Calculated properties

Crystal  Symmetry  Theory  1/ε∞ − 1/ε_0 entering the cooling rate
Al₂As₄Ca₃  C2/c  r2SCAN+rVV10  0.0578